Computed values

SCAN predicts that tetragonal Sr₂Ir₂AlSi (space group P4mm) (-1.5% biaxial strain in the (001) plane) has a mean density of states in a window of roughly ±0.2 eV centred on EF of 0.524 states/eV per atom, a strain energy of 6.770 meV per atom and an avg. in-plane stress (+ = tension) of -3.097 GPa. r²SCAN predicts that orthorhombic Ca₃Ag₂Ga (space group Cmmm) has a mean density of states in a window of roughly ±0.2 eV centred on EF of 0.511 states/eV per atom, an orientationally averaged unscreened plasma frequency of 4.395 eV and an orientation-averaged ρλ product of 17.55 10⁻¹⁶ Ω m².